Relaxed structures from a DFT study of Ga on Al's site at the Al core of the 90° Shockley partial in AlSb (F-43m)

They can include metastable forms and reference structures, such as a clean host or a free molecule. Learned potentials proposed many of the starting structures, and made any amorphous part.

The defect in the dipole's cell (Al287GaSb288, charge +3, net moment 1 μB), relaxed in r2SCAN:
576
Lattice="21.3824 -21.4636 0.0156 23.9224 21.4636 -0.0279 0 0 17.4789" pbc="T T T"
Sb 11.961 -11.19 0.016
Sb 19.563 -11.167 0.009
Al 22.089 -10.276 0.007
Sb 22.124 -7.598 0.014
Sb 29.623 -7.611 0.006
Al 9.373 -6.714 0.008
Al 17.089 -6.692 0.006
Al 24.648 -6.701 0.01
Al 32.134 -6.747 0.028
Sb 32.193 -4.073 0.026
Sb 9.288 -4.025 0.003
Sb 17.21 -4.009 0.006
Sb 24.775 -4.022 0.012
Al 19.781 -3.124 0.013
Al 27.303 -3.115 0.002
Sb 3.853 -0.456 0.012
Sb 20.113 -0.459 0.019
Al 8.703 0.515 0.026
Al 22.659 0.461 -0.002
Sb 23.023 3.122 0.009
Sb 38.595 3.086 0.006
Sb 15.663 3.253 0.033
Al 25.565 4.033 0.005
Al 18.154 4.09 0.028
Sb 33.329 6.64 0.032
Sb 18.213 6.744 0.023
Sb 25.688 6.708 0.005
Al 13.243 7.643 0
Al 20.717 7.621 0.011
Al 28.226 7.589 0.007
Al 35.873 7.563 -0.004
Sb 13.224 10.283 -0.002
Sb 20.735 10.286 0.011
Sb 28.266 10.271 -0.001
Al 15.733 11.139 0.039
Al 23.239 11.186 -0.002
Al 30.799 11.153 0.01
Sb 30.772 13.843 -0.011
Sb 23.195 13.863 -0.01
Al 18.192 14.679 -0.007
Al 25.705 14.754 -0.017
Al 20.552 18.315 -0.025
Al 33.305 3.937 0.088
Sb 15.698 13.793 0.08
Al 34.715 -3.277 0.216
Ga 15.033 0.691 0.369
Sb 35.249 -0.667 0.733
Al 12.754 0.716 1.483
Sb 37.896 -0.664 1.924
Al 13.262 -6.628 2.134
Sb 13.332 -3.913 2.058
Sb 31.335 -0.503 2.132
Al 26.457 0.463 2.113
Al 42.816 0.479 2.127
Sb 11.982 3.214 2.093
Al 7.071 4.094 2.135
Al 9.477 7.667 2.139
Al 24.298 18.329 2.149
Sb 23.97 21.005 2.125
Sb 18.5 -18.321 2.18
Al 21.01 -17.416 2.179
Sb 20.878 -14.745 2.184
Sb 28.377 -14.715 2.17
Al 15.756 -13.892 2.19
Al 23.387 -13.848 2.181
Sb 15.751 -11.187 2.187
Sb 23.345 -11.176 2.186
Sb 30.833 -11.155 2.178
Al 10.696 -10.262 2.205
Al 18.289 -10.279 2.195
Al 25.853 -10.274 2.188
Al 33.354 -10.339 2.195
Sb 33.34 -7.698 2.195
Sb 18.328 -7.588 2.205
Sb 25.88 -7.604 2.192
Sb 10.711 -7.546 2.191
Al 20.873 -6.702 2.2
Al 28.391 -6.718 2.186
Sb 5.492 -4.014 2.189
Sb 21.001 -4.021 2.209
Sb 28.488 -4.043 2.186
Al 38.261 -3.305 2.188
Al 31 -3.176 2.205
Al 8.017 -3.089 2.215
Al 15.972 -3.07 2.18
Al 23.548 -3.115 2.193
Sb 23.889 -0.447 2.175
Al 5.101 0.47 2.203
Sb 4.623 3.12 2.165
Sb 19.306 3.123 2.214
Sb 26.834 3.124 2.177
Al 37.187 3.889 2.189
Al 21.82 4.031 2.204
Al 29.416 3.991 2.182
Al 14.431 4.197 2.168
Sb 37.138 6.607 2.173
Sb 21.933 6.703 2.196
Sb 29.505 6.679 2.184
Sb 14.471 6.827 2.203
Al 32.062 7.547 2.226
Al 16.989 7.63 2.207
Al 24.447 7.611 2.191
Sb 16.986 10.28 2.218
Sb 24.486 10.289 2.186
Sb 32.092 10.256 2.194
Al 19.485 11.17 2.195
Al 27.008 11.182 2.182
Sb 19.439 13.835 2.191
Sb 26.98 13.866 2.172
Al 21.93 14.744 2.176
Al 29.504 14.761 2.174
Sb 21.81 17.418 2.159
Al 35.835 -6.849 2.307
Sb 7.715 -0.399 2.318
Sb 16.492 -0.437 2.287
Al 19.009 0.458 2.251
Sb 34.539 3.031 2.322
Sb 35.795 -4.2 2.431
Al 33.786 0.454 2.658
Sb 12.69 -0.407 3.979
Sb 41.504 -0.46 4.249
Al 38.912 0.457 4.221
Al 12.117 -3.042 4.279
Sb 3.794 -0.472 4.322
Sb 27.573 -0.457 4.34
Al 1.26 0.468 4.324
Al 30.083 0.457 4.261
Sb 15.564 3.139 4.337
Sb 8.294 3.27 4.34
Al 41.114 4.032 4.33
Al 10.776 4.173 4.285
Sb 10.736 6.812 4.307
Sb 25.566 17.416 4.336
Al 20.552 18.336 4.336
Sb 22.264 -18.332 4.363
Al 24.754 -17.417 4.36
Sb 17.072 -14.754 4.369
Sb 24.633 -14.752 4.366
Al 19.599 -13.855 4.367
Al 27.126 -13.851 4.365
Sb 11.963 -11.202 4.382
Sb 19.566 -11.176 4.373
Sb 27.079 -11.19 4.371
Al 22.091 -10.283 4.372
Al 29.578 -10.308 4.365
Al 14.488 -10.247 4.366
Sb 29.573 -7.661 4.374
Sb 22.127 -7.606 4.378
Sb 14.51 -7.533 4.35
Al 32.094 -6.885 4.38
Al 17.071 -6.665 4.391
Al 24.648 -6.703 4.375
Al 9.446 -6.597 4.376
Sb 32.087 -4.253 4.368
Sb 39.489 -4.099 4.4
Sb 17.166 -3.972 4.409
Sb 24.769 -4.028 4.375
Sb 9.466 -3.859 4.367
Al 4.147 -3.147 4.36
Al 19.759 -3.11 4.396
Al 27.292 -3.129 4.369
Al 22.697 0.457 4.4
Sb 23.046 3.121 4.382
Sb 30.663 3.087 4.394
Sb 38.572 3.114 4.352
Al 18.079 4.026 4.387
Al 25.585 4.03 4.367
Sb 33.324 6.629 4.438
Sb 18.179 6.695 4.39
Sb 25.705 6.711 4.369
Al 35.874 7.548 4.367
Al 20.69 7.59 4.379
Al 28.242 7.602 4.365
Al 13.235 7.672 4.383
Sb 13.217 10.312 4.384
Sb 20.719 10.259 4.375
Sb 28.291 10.293 4.361
Al 15.74 11.123 4.41
Al 23.223 11.169 4.37
Al 30.827 11.197 4.369
Sb 23.182 13.845 4.361
Sb 30.833 13.905 4.352
Al 18.192 14.697 4.385
Al 25.69 14.739 4.353
Sb 20.131 -0.448 4.472
Al 15.241 0.472 4.457
Al 33.291 3.924 4.508
Sb 15.718 13.768 4.45
Al 34.508 -3.301 4.609
Al 8.808 0.676 4.558
Sb 34.001 -0.682 5.146
Al 11.254 0.702 5.926
Sb 31.342 -0.672 6.313
Al 42.771 0.464 6.441
Sb 18.471 -18.331 6.546
Al 20.987 -17.425 6.546
Sb 15.771 -11.153 6.549
Sb 30.835 -11.159 6.548
Al 13.252 -6.618 6.548
Sb 5.467 -4.044 6.536
Sb 13.304 -3.899 6.542
Al 30.952 -3.302 6.542
Al 7.988 -3.121 6.528
Sb 37.908 -0.51 6.46
Al 4.934 0.477 6.513
Sb 4.615 3.139 6.527
Sb 11.931 3.221 6.462
Al 7.077 4.099 6.549
Al 14.446 4.072 6.54
Sb 14.448 6.73 6.55
Sb 37.198 6.695 6.55
Al 9.484 7.656 6.502
Al 27.005 11.165 6.546
Sb 26.969 13.848 6.535
Al 21.925 14.743 6.542
Al 29.493 14.735 6.531
Sb 21.804 17.421 6.524
Al 24.292 18.331 6.517
Sb 23.949 21.008 6.465
Sb 20.863 -14.752 6.556
Sb 28.376 -14.71 6.557
Al 23.375 -13.857 6.553
Al 15.8 -13.844 6.557
Sb 23.333 -11.185 6.561
Al 10.697 -10.267 6.565
Al 18.308 -10.269 6.558
Al 25.841 -10.288 6.556
Al 33.346 -10.311 6.582
Sb 33.336 -7.666 6.59
Sb 10.709 -7.552 6.558
Sb 18.344 -7.586 6.561
Sb 25.86 -7.621 6.563
Al 28.372 -6.756 6.564
Al 35.844 -6.841 6.644
Al 20.886 -6.703 6.565
Sb 28.438 -4.094 6.563
Sb 21.014 -4.027 6.568
Al 38.225 -3.19 6.562
Al 23.559 -3.119 6.565
Al 15.92 -3.045 6.612
Sb 7.454 -0.469 6.553
Sb 23.905 -0.455 6.583
Al 18.822 0.459 6.639
Al 26.437 0.478 6.551
Sb 19.278 3.111 6.572
Sb 26.815 3.136 6.562
Al 21.805 4.017 6.561
Al 29.38 4.023 6.555
Al 37.285 4.012 6.574
Sb 21.926 6.694 6.562
Sb 29.493 6.703 6.559
Al 16.96 7.597 6.575
Al 24.445 7.597 6.553
Al 32.044 7.577 6.594
Sb 16.973 10.253 6.593
Sb 24.483 10.276 6.552
Sb 32.085 10.276 6.561
Al 19.478 11.14 6.56
Sb 19.444 13.803 6.555
Sb 35.81 -4.191 6.718
Sb 34.746 3.084 6.696
Sb 16.197 -0.37 6.79
Al 35.477 0.5 7.018
Sb 11.119 -0.458 8.371
Al 11.799 -3.074 8.637
Al 39.159 0.445 8.594
Al 30.346 0.454 8.617
Al 10.744 4.164 8.639
Sb 22.257 -18.335 8.729
Al 24.748 -17.421 8.727
Sb 24.639 -14.75 8.736
Sb 17.075 -14.746 8.745
Al 19.6 -13.847 8.745
Al 27.124 -13.815 8.731
Sb 19.563 -11.166 8.749
Sb 27.096 -11.155 8.742
Al 14.494 -10.265 8.738
Al 22.089 -10.276 8.747
Al 29.606 -10.278 8.738
Sb 14.531 -7.562 8.718
Sb 29.623 -7.614 8.749
Al 9.37 -6.717 8.742
Sb 39.48 -4.127 8.721
Sb 9.282 -4.031 8.728
Al 4.163 -3.148 8.725
Al 27.302 -3.115 8.743
Sb 3.78 -0.473 8.716
Sb 27.749 -0.455 8.67
Sb 41.667 -0.469 8.669
Al 1.221 0.458 8.703
Al 8.648 0.48 8.711
Al 22.658 0.459 8.747
Sb 8.317 3.145 8.703
Sb 30.697 3.108 8.712
Sb 38.595 3.085 8.746
Al 25.564 4.032 8.746
Al 41.117 4.039 8.72
Sb 25.687 6.706 8.745
Sb 10.721 6.799 8.685
Al 13.234 7.632 8.727
Al 20.714 7.619 8.748
Al 28.225 7.586 8.746
Al 35.874 7.563 8.735
Sb 13.221 10.275 8.733
Sb 20.731 10.283 8.749
Sb 28.264 10.268 8.738
Al 30.798 11.149 8.747
Al 23.235 11.182 8.736
Sb 30.768 13.838 8.725
Sb 23.188 13.857 8.728
Al 18.19 14.677 8.731
Al 25.697 14.745 8.72
Sb 25.575 17.424 8.704
Al 20.551 18.314 8.713
Sb 11.962 -11.19 8.755
Sb 22.123 -7.598 8.755
Al 17.088 -6.692 8.75
Al 24.648 -6.7 8.751
Al 32.134 -6.747 8.768
Sb 32.194 -4.073 8.766
Sb 17.208 -4.01 8.754
Sb 24.774 -4.021 8.753
Al 19.78 -3.126 8.757
Sb 20.113 -0.461 8.778
Sb 23.022 3.12 8.752
Sb 15.653 3.264 8.756
Al 33.306 3.937 8.827
Al 18.15 4.092 8.759
Sb 33.329 6.641 8.771
Sb 18.21 6.743 8.759
Al 15.729 11.135 8.775
Sb 15.697 13.79 8.819
Al 34.716 -3.277 8.956
Al 15.11 0.68 9.074
Sb 35.252 -0.667 9.473
Al 12.728 0.745 10.116
Sb 37.9 -0.666 10.664
Sb 13.304 -3.88 10.792
Sb 11.979 3.231 10.775
Al 7.061 4.096 10.845
Sb 18.498 -18.323 10.921
Al 21.007 -17.416 10.92
Sb 20.877 -14.745 10.924
Sb 28.372 -14.715 10.907
Al 15.756 -13.892 10.93
Al 23.385 -13.848 10.921
Sb 15.751 -11.187 10.926
Sb 23.345 -11.177 10.927
Sb 30.835 -11.174 10.921
Al 10.696 -10.264 10.943
Al 18.289 -10.279 10.936
Al 25.852 -10.274 10.928
Al 33.353 -10.346 10.931
Sb 33.339 -7.703 10.934
Sb 18.328 -7.587 10.949
Sb 25.881 -7.604 10.932
Sb 10.709 -7.547 10.925
Al 20.873 -6.702 10.941
Al 28.392 -6.719 10.928
Al 13.252 -6.605 10.873
Sb 5.458 -4.047 10.924
Sb 28.489 -4.044 10.926
Al 38.262 -3.307 10.928
Al 7.988 -3.166 10.942
Al 31.001 -3.177 10.945
Al 15.955 -3.081 10.925
Al 23.548 -3.115 10.935
Sb 7.545 -0.492 10.911
Sb 31.337 -0.503 10.871
Sb 23.888 -0.448 10.923
Al 4.973 0.461 10.907
Al 26.456 0.463 10.856
Al 42.811 0.476 10.872
Sb 4.61 3.124 10.9
Sb 26.833 3.124 10.918
Al 37.187 3.888 10.929
Al 21.809 4.026 10.943
Al 29.415 3.99 10.922
Al 14.427 4.202 10.898
Sb 37.138 6.606 10.913
Sb 21.926 6.698 10.935
Sb 29.505 6.678 10.924
Sb 14.469 6.83 10.934
Al 9.482 7.643 10.876
Al 16.988 7.631 10.944
Al 24.442 7.604 10.93
Sb 24.479 10.281 10.924
Sb 32.091 10.254 10.933
Al 19.483 11.169 10.934
Al 27 11.169 10.92
Sb 19.436 13.834 10.93
Sb 26.965 13.85 10.91
Al 21.928 14.741 10.916
Al 29.487 14.734 10.91
Sb 21.806 17.415 10.9
Al 24.293 18.325 10.889
Sb 23.962 21.001 10.876
Al 35.834 -6.853 11.045
Sb 21 -4.021 10.953
Al 18.987 0.454 11.005
Sb 19.291 3.119 10.95
Al 32.062 7.546 10.966
Sb 16.985 10.28 10.956
Sb 16.463 -0.448 11.066
Sb 34.539 3.031 11.062
Sb 35.795 -4.203 11.17
Al 33.787 0.453 11.397
Sb 12.505 -0.368 12.702
Al 12.094 -3.035 13.03
Sb 41.506 -0.461 12.997
Al 30.086 0.457 13
Al 38.913 0.455 12.964
Al 10.821 4.117 12.989
Sb 22.263 -18.334 13.105
Al 24.751 -17.419 13.102
Sb 17.072 -14.755 13.108
Sb 24.632 -14.755 13.108
Al 19.6 -13.857 13.108
Al 27.123 -13.852 13.103
Sb 11.962 -11.201 13.121
Sb 19.566 -11.178 13.113
Sb 27.08 -11.192 13.111
Al 22.091 -10.285 13.113
Al 29.581 -10.316 13.104
Al 14.486 -10.244 13.102
Sb 29.574 -7.667 13.113
Sb 22.128 -7.608 13.118
Sb 14.506 -7.529 13.082
Al 32.095 -6.888 13.118
Al 17.069 -6.662 13.134
Al 24.648 -6.704 13.115
Al 9.437 -6.616 13.111
Sb 32.087 -4.256 13.107
Sb 39.488 -4.101 13.141
Sb 24.77 -4.03 13.114
Sb 9.454 -3.88 13.098
Al 4.142 -3.159 13.102
Al 19.753 -3.108 13.136
Al 27.293 -3.128 13.108
Sb 3.785 -0.481 13.087
Sb 27.576 -0.457 13.079
Al 1.253 0.464 13.078
Al 22.686 0.456 13.144
Al 8.291 0.691 13.11
Sb 15.54 3.137 13.075
Sb 23.039 3.12 13.121
Sb 30.664 3.087 13.134
Sb 38.572 3.113 13.093
Sb 8.3 3.297 13.074
Al 18.065 4.018 13.124
Al 25.58 4.028 13.106
Al 41.114 4.03 13.072
Sb 18.173 6.69 13.128
Sb 25.702 6.708 13.108
Sb 10.734 6.767 13.053
Al 35.874 7.549 13.107
Al 20.685 7.585 13.117
Al 28.239 7.598 13.105
Al 13.23 7.661 13.117
Sb 13.211 10.302 13.121
Sb 20.716 10.256 13.114
Sb 28.286 10.288 13.101
Al 15.736 11.118 13.149
Al 23.221 11.165 13.11
Al 30.823 11.189 13.109
Sb 23.179 13.842 13.101
Sb 30.824 13.896 13.091
Al 18.191 14.695 13.125
Al 25.686 14.733 13.093
Sb 25.56 17.411 13.078
Al 20.552 18.335 13.078
Sb 17.159 -3.969 13.155
Sb 20.114 -0.445 13.223
Al 15.15 0.47 13.199
Al 33.291 3.924 13.247
Sb 33.324 6.629 13.178
Sb 15.715 13.763 13.189
Al 34.508 -3.303 13.347
Sb 34.002 -0.683 13.884
Al 11.878 0.726 14.992
Sb 31.344 -0.673 15.052
Sb 37.906 -0.511 15.201
Al 42.779 0.465 15.19
Sb 11.978 3.316 15.242
Al 9.491 7.642 15.246
Sb 23.961 21.01 15.226
Sb 18.473 -18.332 15.288
Al 20.99 -17.427 15.29
Sb 20.865 -14.754 15.297
Sb 28.378 -14.707 15.297
Al 23.376 -13.859 15.296
Al 15.8 -13.844 15.294
Sb 15.771 -11.154 15.284
Sb 23.334 -11.187 15.301
Sb 30.839 -11.17 15.286
Al 10.695 -10.269 15.305
Al 18.308 -10.271 15.297
Al 25.841 -10.29 15.295
Al 33.347 -10.314 15.322
Sb 33.336 -7.669 15.329
Sb 10.704 -7.552 15.298
Sb 18.346 -7.589 15.299
Sb 25.861 -7.623 15.302
Al 28.373 -6.757 15.3
Al 20.887 -6.703 15.303
Al 13.25 -6.629 15.283
Sb 28.438 -4.094 15.301
Sb 5.469 -4.046 15.279
Sb 21.015 -4.027 15.305
Sb 13.304 -3.909 15.272
Al 30.953 -3.303 15.28
Al 7.999 -3.158 15.264
Al 38.225 -3.191 15.303
Al 23.56 -3.12 15.302
Sb 7.538 -0.479 15.326
Sb 23.908 -0.456 15.318
Al 4.973 0.468 15.261
Al 26.439 0.478 15.288
Sb 4.623 3.13 15.267
Sb 19.268 3.113 15.312
Sb 26.815 3.137 15.3
Al 21.799 4.016 15.299
Al 29.38 4.022 15.294
Al 37.284 4.012 15.314
Al 7.073 4.106 15.305
Al 14.511 4.125 15.297
Sb 21.923 6.693 15.301
Sb 29.492 6.702 15.298
Sb 37.197 6.695 15.289
Sb 14.466 6.77 15.294
Al 16.979 7.614 15.316
Al 24.443 7.596 15.293
Al 32.043 7.577 15.334
Sb 16.98 10.267 15.333
Sb 24.482 10.275 15.291
Sb 32.084 10.275 15.302
Al 19.485 11.148 15.3
Al 27.004 11.165 15.286
Sb 19.447 13.809 15.295
Sb 26.97 13.848 15.276
Al 21.929 14.747 15.283
Al 29.494 14.732 15.273
Sb 21.808 17.425 15.266
Al 24.297 18.334 15.262
Al 35.844 -6.843 15.383
Al 15.91 -3.029 15.356
Al 18.783 0.467 15.382
Sb 34.746 3.084 15.436
Sb 35.809 -4.193 15.458
Sb 16.132 -0.344 15.548
Al 35.475 0.499 15.757
Sb 11.175 -0.5 17.215
Al 39.156 0.446 17.334
Al 11.829 -3.134 17.393
Sb 27.75 -0.455 17.407
Sb 41.664 -0.469 17.41
Al 30.347 0.453 17.355
Al 10.763 4.176 17.449
Sb 10.73 6.81 17.438
Sb 25.59 17.434 17.445
Sb 22.267 -18.336 17.47
Al 24.759 -17.426 17.475
Sb 24.643 -14.754 17.476
Sb 17.074 -14.745 17.483
Al 19.6 -13.847 17.485
Al 27.127 -13.816 17.477
Sb 27.097 -11.156 17.48
Al 14.496 -10.271 17.474
Al 29.605 -10.275 17.471
Sb 14.535 -7.571 17.451
Sb 39.481 -4.125 17.461
Al 4.181 -3.136 17.475
Al 1.27 0.461 17.452
Sb 30.697 3.108 17.451
Sb 8.333 3.167 17.452
Al 41.117 4.04 17.46
